Q: What does DFT (r2SCAN) give for CsRb2IrF6 [No. 59]?
A: The per-atom electron population of the occupied F(2p) states is 5.7 and the barycentre of the filled part of the F 2p band referenced to the valence band edge Ev is -4.78 eV.

Q: What does DFT (r2SCAN) give for NbCo10B3 [No. 225]?
A: The per-atom electron population of the occupied Nb(4d) states is 4.3, the EF-referenced center of mass of the occupied Nb 4d partial DOS is -3.19 eV, the per-atom electron population of the occupied Co(3d) states is 7.8, the EF-referenced center of mass of the occupied Co 3d partial DOS is -2.45 eV, the per-atom electron population of the occupied B(2p) states is 2.9 and the EF-referenced center of mass of the occupied B 2p partial DOS is -4.51 eV.

Task: estimate the DFT (r2SCAN) result for NaSnBrF2 [No. 11].
Answer: per-atom electron population of the occupied F(2p) states 5.7 and barycentre of the filled part of the F 2p band referenced to the valence band edge Ev -4.47 eV

Task: estimate the r²SCAN+rVV10 result for CsCeFeSe3 [No. 63].
Answer: per-atom electron population of the occupied Cs(5p) states 6.0, EF-referenced center of mass of the occupied Cs 5p partial DOS -9.06 eV, per-atom electron population of the occupied Ce(5d) states 2.0, per-atom electron population of the occupied Ce(4f) states 1.2, EF-referenced center of mass of the occupied Ce 4f partial DOS -0.51 eV and per-atom electron population of the occupied Fe(3d) states 6.4

Task: estimate the DFT (r2SCAN) result for Na6Au7Cd16 [No. 225].
Answer: per-atom electron population of the occupied Au(5d) states 9.8, EF-referenced center of mass of the occupied Au 5d partial DOS -4.75 eV, per-atom electron population of the occupied Cd(4d) states 10 and EF-referenced center of mass of the occupied Cd 4d partial DOS -9.29 eV

Q: What does r²SCAN+rVV10 give for Y4Bi2N [I4/mmm]?
A: The per-atom electron population of the occupied N(2p) states is 4.1 and the EF-referenced center of mass of the occupied N 2p partial DOS is -4.10 eV.

Q: What does DFT (r2SCAN) give for calcium peroxide (CaO2) [No. 15]?
A: The per-atom electron population of the occupied O(2p) states is 4.7 and the barycentre of the filled part of the O 2p band referenced to the valence band edge Ev is -2.95 eV.

Task: estimate the DFT (r2SCAN) result for NbRuPt [No. 63].
Answer: per-atom electron population of the occupied Nb(4d) states 4.1, EF-referenced center of mass of the occupied Nb 4d partial DOS -2.82 eV, per-atom electron population of the occupied Ru(4d) states 7.2, EF-referenced center of mass of the occupied Ru 4d partial DOS -2.56 eV, per-atom electron population of the occupied Pt(5d) states 8.8 and EF-referenced center of mass of the occupied Pt 5d partial DOS -3.93 eV

Q: What does DFT (r2SCAN) give for Hf2VAl [P4/mmm]?
A: The per-atom electron population of the occupied Hf(5d) states is 3.2, the EF-referenced center of mass of the occupied Hf 5d partial DOS is -2.00 eV, the per-atom electron population of the occupied V(3d) states is 3.8, the EF-referenced center of mass of the occupied V 3d partial DOS is -1.54 eV, the per-atom electron population of the occupied Al(3p) states is 2.4 and the EF-referenced center of mass of the occupied Al 3p partial DOS is -2.81 eV.

Task: estimate the DFT (r2SCAN) result for Mg8Ni2In [No. 12].
Answer: per-atom electron population of the occupied Ni(3d) states 9.2, EF-referenced center of mass of the occupied Ni 3d partial DOS -1.57 eV, per-atom electron population of the occupied In(5s) states 1.7, EF-referenced center of mass of the occupied In 5s partial DOS -5.64 eV, per-atom electron population of the occupied In(5p) states 3.7 and EF-referenced center of mass of the occupied In 5p partial DOS -2.35 eV

Task: estimate the DFT (r2SCAN) result for EuGe [No. 63].
Answer: per-atom electron population of the occupied Ge(4p) states 2.8 and EF-referenced center of mass of the occupied Ge 4p partial DOS -2.27 eV

Task: estimate the DFT (r2SCAN) result for CaZnSn [No. 194].
Answer: per-atom electron population of the occupied Zn(3d) states 10, EF-referenced center of mass of the occupied Zn 3d partial DOS -8.01 eV, per-atom electron population of the occupied Sn(5s) states 1.7, EF-referenced center of mass of the occupied Sn 5s partial DOS -7.91 eV, per-atom electron population of the occupied Sn(5p) states 4.3 and EF-referenced center of mass of the occupied Sn 5p partial DOS -2.45 eV

Q: What does DFT (r2SCAN) give for AuSc6Se3S2 [C2/m]?
A: The per-atom electron population of the occupied Au(5d) states is 9.5, the EF-referenced center of mass of the occupied Au 5d partial DOS is -5.57 eV, the per-atom electron population of the occupied Sc(3d) states is 2.0, the EF-referenced center of mass of the occupied Sc 3d partial DOS is -3.01 eV, the per-atom electron population of the occupied Se(4p) states is 4.8 and the EF-referenced center of mass of the occupied Se 4p partial DOS is -4.93 eV.

Task: estimate the r²SCAN+rVV10 result for Ba8Sb4OF2 [No. 139].
Answer: per-atom electron population of the occupied Ba(5p) states 6.0, barycentre of the filled part of the Ba 5p band referenced to the valence band edge Ev -13.54 eV, per-atom electron population of the occupied Sb(5s) states 1.8, barycentre of the filled part of the Sb 5s band referenced to the valence band edge Ev -7.80 eV, per-atom electron population of the occupied Sb(5p) states 4.9 and barycentre of the filled part of the Sb 5p band referenced to the valence band edge Ev -0.95 eV

Q: What does DFT (r2SCAN) give for MgFeAl4 [Pmma]?
A: The per-atom electron population of the occupied Fe(3d) states is 7.2, the EF-referenced center of mass of the occupied Fe 3d partial DOS is -1.89 eV, the per-atom electron population of the occupied Al(3p) states is 2.4 and the EF-referenced center of mass of the occupied Al 3p partial DOS is -3.72 eV.

Q: What does DFT (r2SCAN) give for Sm4N2S3 [C2/m]?
A: The per-atom electron population of the occupied Sm(5d) states is 1.7, the barycentre of the filled part of the Sm 5d band referenced to the valence band edge Ev is -2.39 eV, the per-atom electron population of the occupied N(2p) states is 4.0, the barycentre of the filled part of the N 2p band referenced to the valence band edge Ev is -1.16 eV, the per-atom electron population of the occupied S(3p) states is 4.8 and the barycentre of the filled part of the S 3p band referenced to the valence band edge Ev is -2.43 eV.